* bare Si(111), with adatoms and rest atoms (2×2), recoil ejection of Si from the surface, kick along the outward normal to the Si atom, which has 3 Si-Si bonds to the surface and lies 0.70 Å below the highest atom, 1.54 nm² cell at 0 K: r²SCAN mean length of its Si-Si bonds to the surface (before the kick) 2.35 Å